{"compound": "amorphous SiO2 surface with OH at an areal density of 4.1 nm⁻²", "system": "C atom (in C4H12NSi; bonded to N and 3 C) of the adsorbed product of the step O-H* + SiH2(NHtBu)2 → O-SiH2(NHtBu)* + tBuNH2, coverage 0.69 × 10¹⁴ cm⁻²", "method": "PBEsol ΔSCF on r²SCAN+rVV10 geometries", "remark": "its lab check passed, but had no case like this; one small patch, and a learned potential made the glass; the surface is metastable, as it has a lower form; the product may have lower forms", "C 1s XPS peak position on a binding-energy scale zeroed at the adsorbate-free surface's vacuum level and calibrated with one measured line [eV]": 291.65}
{"compound": "Ru(0001) surface with a 1/4 ML p(2×2) oxygen adlayer in hcp hollow sites", "system": "C atom (bonded to 2 H, and to 3 Ru of the surface) of intact adsorbed CH2, coverage 0.99 × 10¹⁴ cm⁻²", "method": "PBEsol ΔSCF on r²SCAN+rVV10 geometries", "binding energy Eb of the carbon 1s level with respect to the Fermi energy after calibration to one experimental line [eV]": 283.71}